Within MS-PBEl, the (110) InFrO2 surface (I-42d, No. 122) (6.7 Å slab) is found to have a CBM depth below vacuum of 2.49 eV.
Within DFT-PBEsol, the (11-20) surface of PtSeTe (P3m1) (3.9 Å film) is found to have a CBM depth below vacuum of 4.16 eV.
the (11-20) Li2HCl surface (R-3m, No. 166) (5.0 Å slab) was studied in DFT-PBEsol, where its CBM depth below vacuum equals 1.76 eV.
the (110) ZnBeS2 surface (I-42d, No. 122) (7.2 Å slab) was studied in DFT (LDA), where its CBM depth below vacuum equals 3.26 eV.
the (100) ordered GaP0.6As0.4 surface (Imm2, No. 44) (3.9 Å slab) was studied in DFT-r2SCAN, where its CBM depth below vacuum equals 3.60 eV.
A sheet of Sn2S3Te was studied in r2SCAN+D3(BJ), where its CBM depth below vacuum equals 5.30 eV.
The (001) surface of SnGe3 (Cmcm) (8.3 Å film, hydrogen-capped) was studied in r2SCAN+SOC, where its CBM depth below vacuum equals 3.49 eV.
The (010) surface of LaO2 (C2/m) (8.2 Å film) was studied in DFT-HSE06, where its CBM depth below vacuum equals 0.81 eV.